Formula & Symmetry & Functional & Volume [Å³/atom] \\
\hline
TiRuAl2 & F-43m & vdW-DF2 & 15 \\
monoclinic Cd5S2Se3 & Cm, no. 8 & DFT-PBEsol & 27 \\